Calculated properties

Hf2 Sb1 (001) (space group No. 12); DFT (r2SCAN); electron work function: 4.03 eV
Ir3 Re1 Y2 (11$\bar{2}$3) (space group No. 166); DFT (r2SCAN); electron work function: 3.93 eV
Al1 C3 Ti4 (10$\bar{1}$2) (space group No. 194); DFT (r2SCAN); electron work function: 3.50 eV
scandium diboride (ScB$_{2}$) (space group No. 141), (101) surface plane; DFT (r2SCAN); electron work function: 2.51 eV [observed: ScB2 (P6/mmm): work function = 2.9 eV (298 K)]